First-principles data

## adsorbed antimony cluster of 4 atoms on clean RuO2(110), unreacted with the surface
DFT-PBEsol results
remark: the same calculation in r2SCAN+rVV10 missed its lab check; the slab's magnetism may be an artefact
energy of the heaped or upright form less the flat-lying form: 1.08 eV

## a 6-atom Pt cluster on monolayer MoTe2, unreacted with the surface
HSE06+D3(BJ)//r2SCAN+rVV10 results
remark: the same calculation in r2SCAN+rVV10 missed its lab check; rests on an intact structure that is metastable against reacting with the surface; the program warned about an electronic state; the flat form isn't level
energy of the heaped or upright form less the flat-lying form: -0.25 eV

## a 4-atom Mn cluster on bare wurtzite ZnO(10-10), unreacted with the surface
r2SCAN+rVV10 results
remark: this method missed its lab check; rests on an intact structure that is metastable against reacting with the surface; the flat form isn't level
energy of the heaped or upright form less the flat-lying form: -0.11 eV

## a 2-atom Zn cluster on Ti(0001), unreacted with the surface
DFT-PBEsol results
remark: the same calculation in r2SCAN+rVV10 missed its lab check; the program warned about an electronic state; the slab's magnetism may be an artefact
energy of the heaped or upright form less the flat-lying form: 1.38 eV